r²SCAN+rVV10 predicts that the ligand transfer O* + CCl4 → O-CCl3* + Cl*, which hands Cl to a top Hf atom (originally bonded to 5 O) on bare amorphous HfO2 (1.19 nm² cell) (remark: one patch of a glass that a learned potential made) has a zero-point energy correction to the activation barrier, relative to the adsorbed state of -0.02 eV, a ΔZPE‡ (separated reactants → TS) of 0.00 eV, a zero-point correction to the adsorption energy before reaction of 0.02 eV and a zero-point correction to ΔEr, infinitely separated reactants to product of 0.04 eV.
harmonic transition-state theory on r²SCAN+rVV10//rev-vdW-DF2 predicts that the reaction HMe-amd* → Me-amd* + H* on Si-terminated MnP-type RhSi(011) (axes b < a < c) (HMe-amd: N,N'-dimethylacetamidine, Me-amd: N,N'-dimethylacetamidinate) (remark: the same calculation in rev-vdW-DF2 missed its lab check on barriers) has a log10 of the rate constant of the forward reaction in s⁻¹ at 200 °C of 5.8, a log10 of the rate constant of the forward reaction in s⁻¹ at 300 °C of 6.9, a log10 of the rate constant of the forward reaction in s⁻¹ at 400 °C of 7.7, a 300 °C reverse rate constant per site at unit coverages, log10(k/s⁻¹) of 5.5 and a log10 of the reactive sticking probability at 300 °C of 0.0.
ωB97M(2)//PBE0-D3(BJ) gives the gas-phase reaction YCp3(PMe3) → YCp3 + PMe3 (remark: not checked against measurements) a bond dissociation enthalpy at 298 K of 89.6 kJ/mol.
RPBE//rev-vdW-DF2 predicts that the surface reaction cyclo[CH2CH2CH2CH2CH2CH2CH2CH](ads) → cyclo[CH2CH2CH2CH2CH2CH2CHCH](ads) + H(ads) on Ir(211) (remark: not checked against measurements) has a reaction energy with each species adsorbed separately of -1.03 eV.